First-principles data

1. GdSi, (010)-oriented film, about 8 Å thick, with Ti for the outermost Gd: HSE06 hybrid DFT magnetic moment per atom 2.01 Bohr magnetons per atom
2. anti-K2NiF4-type K4OBr2(100) surface, 7.7 Å film: HSEsol+SOC calculated minimum direct energy gap 2.004 eV
3. tetragonal ScHf4N4(001) surface [I4/m, tetragonal], 4.5 Å film: r2SCAN+D3(BJ)-ATM+SOC work function 2.51 eV
4. orthorhombic NiB(110) surface [Pnma, orthorhombic], 7.8 Å film: BEEF-vdW (remark: doubtful: it includes the strain energy of another functional's geometry) surface energy γ 2.12 J/m²